Simulation summary

Within RPBE ΔSCF on r2SCAN+rVV10 geometries, an N atom (in C2H6N; bonded to 2 C, and to 2 W of the surface) of the adsorbed product of the step Ta(NMe2)5 → Ta(NMe2)4* + NMe2* on clean W(110) (θ = 0.88 nm⁻²) (remark: its lab check passed, but had no case like this; the product may have lower forms) is found to have a core-level N 1s binding energy (from the Fermi level, calibrated to one measured line) of 398.81 eV.